CdScGaSe2Te2 (C2) | DFT (r2SCAN) | ε(0) 10
La2HfZrO7 (Cm, no. 8) | DFT (r2SCAN) | ε(0) 11